formula	case	theory	average distance between the defect Be atom and 2 neighboring N atoms [Å]
gallium mononitride	complex of substitutional Fe on the Ga site and Be at an interstitial site, charge state 0, Cs symmetry	PBEsol at r2SCAN's lattice	1.637